* amorphous phase of As₂Se₃, reaction As-Se + H2 → As-H + H-Se of one molecule with one As-Se bond, single reaction site picked for a low TS: breaking bond 2.67 Å, first shell of attacked As 3 Se, first shell of leaving Se 2 As, angle at leaving atom 108°: r2SCAN on r2SCAN+rVV10 geometries (remark: not checked against measurements; a learned potential made the glass) energy of the molecule beside the bond before it reacts (relative to the free gas and the empty glass) 0.39 eV